DFT results

Task: estimate the optPBE-vdW result for P incorporated on the Se sublattice (PSe) (3-fold site) in Chevrel-phase SrMo6Se8 (1 of 16 replaced) (remark: doubtful: it includes the strain energy of another functional's geometry).
Answer: substitution energy E_sub 0.98 eV

Task: estimate the r2SCAN+D3(BJ)-ATM+SOC result for tetragonal ordered Ba0.5Sr0.25Ca0.25 (space group P4mm, #99) (remark: doubtful: it includes the strain energy of another functional's geometry).
Answer: formation energy 0.02 eV per atom

Task: estimate the SCAN+rVV10 result for trigonal Al4GaB7P12 (space group P3m1, #156) (intermediate defect pair) (remark: doubtful: it includes the strain energy of another functional's geometry).
Answer: energy change ΔE on forming the pair from isolated defects -0.509 eV

Task: estimate the r2SCAN+SOC result for neutral antisite In on the Bi sublattice (InBi) in orthorhombic MgInBi (space group Pnma, #62) (24-atom supercell, referenced to the pure elements) (remark: doubtful: it includes the strain energy of another functional's geometry).
Answer: ΔEf 0.35 eV

Task: estimate the DFT-HSE06 result for Rb2Na4AsP (space group Pmm2) (remark: doubtful).
Answer: hole effective mass (harmonic mean over directions) 1.100 m₀

Q: What does HISS give for Bi incorporated on the Ti sublattice (BiTi) in MoSi2-type Ti2Pd (10% Bi substitution)?
A: The electronic DOS in a window of about ±0.4 eV centered on the Fermi energy is 0.462 states/eV per atom.

Task: estimate the DFT-PBEsol result for a neutral vacant Ti site (VTi) (site 1 of 2) in orthorhombic Ti3NTe (space group Cmcm, #63) (30-atom supercell, referenced to the pure elements).
Answer: ΔEf 2.47 eV

Q: What does mBEEF give for YSc4InN6 (space group Pm)?
A: The computed widest band gap in the vicinity of the Fermi level is 1.099 eV and the computed HOMO-LUMO energy gap ΔEHL is 1.099 eV.

Task: estimate the SG4 result for a (100) slab of AuCu2Zn (ca. 8 Å thick, outermost gold exchanged for palladium).
Answer: work function φ 4.48 eV

Task: estimate the DFT-r2SCAN result for monoclinic Sc2Zr2Se5S (space group Pm, #6).
Answer: formation energy -1.77 eV per atom

Q: What does revTPSS give for triclinic Cd3HgMg2O6 (space group P1, #1) (remark: doubtful: it includes the strain energy of another functional's geometry)?
A: The formation energy is -1.38 eV per atom.

Q: What does DFT-HSE06 give for N incorporated on the O sublattice (NO) (site 6 of 7) in triclinic La3TaO7 (space group P-1, #2) (1 of 28 replaced)?
A: The cell length a is 6.675 Å, the unit cell dimension b is 6.715 Å, the c lattice constant is 7.858 Å, the average nearest-neighbor distance at the 4-coordinate dopant site is 2.421 Å and the volumetric strain based on volume per atom is 0.172 %.

Q: What does OFR2 give for orthorhombic Ce2CuPtIn (space group Pmc2_1, #26) (remark: doubtful: it includes the strain energy of another functional's geometry)?
A: The formation energy is -0.65 eV per atom.

Q: What does DFT-PBEsol give for the (110) surface plane of monoclinic Ba2Ir3O8 (space group C2/m, #12) (16.7 Å thin film)?
A: The electronic DOS in a window of about ±0.2 eV centered on the Fermi energy is 0.538 states/eV per atom.

Task: estimate the DFT-HSE06 result for Zr incorporated on the Ti sublattice (ZrTi) in tetragonal ScTiNi4Al2 (space group P4/mmm, #123) (1 of 4 replaced).
Answer: substitution energy E_sub 0.17 eV

Q: What does DFT-PBEsol give for a (001) slab of MoCoNi2 (t_film ≈ 8 Å, surface ∥ parent {0001}_hex, Ag replacing the outermost Co)?
A: The average nearest-neighbor distance ⟨dNN⟩ is 2.454 Å, the thickness d from the bottommost to the topmost atom is 7.881 Å and the separation between a replacement atom and the closest atom in the rest of the thin film is 2.650 Å.

Task: estimate the DFT (LDA) result for trigonal Ir2RhGa6 (space group P-3m1, #164).
Answer: electronic DOS in a window of about ±0.4 eV centered on the Fermi energy 0.424 states/eV per atom

Task: estimate the DFT-r2SCAN result for a (110) slab of CaLaCuGa (ca. 10 Å thick, outermost calcium exchanged for strontium).
Answer: electronic DOS in a window of about ±0.2 eV centered on the Fermi energy 0.549 states/eV per atom

Q: What does HISS give for a (101) slab of La3Ti2N6 (slab thickness of about 8 Å, indexed in the ordered cell, Ti atoms nearest the surface replaced with Cr)?
A: The maximum spin magnetic moment on a single atom is 1.600 μB.

Task: estimate the PET-OMat-S (machine-learned potential) result for tetragonal Ag2AlGaTe4 (space group I-4, #82).
Answer: atomic volume 31.6 Å3/atom

Q: What does DFT-r2SCAN give for the (101) surface plane of tetragonal LaAuO (space group P4/nmm, #129) (3.5 Å thin film)?
A: The computed bandgap is 1.53 eV.

Q: What does HISS give for monoclinic BaIn4Sb2 (space group C2/m, #12)?
A: The computed bandgap is 0.00 eV.

Q: What does DFT-HSE06 give for Sr incorporated on the Cs sublattice (SrCs) in tetragonal CsKPdH4 (space group I-4m2, #119) (1 of 4 replaced)?
A: The computed widest band gap in the vicinity of the Fermi level is 3.435 eV and the computed HOMO-LUMO energy gap ΔEHL is 0.000 eV.

Q: What does DFT-HSE06 give for Si incorporated on the Ga sublattice (SiGa) (site 2 of 3) in monoclinic In3Ga3As2Sb4 (space group Cm, #8) (11.1% Si substitution)?
A: The computed HOMO-LUMO energy gap ΔEHL is 0.000 eV.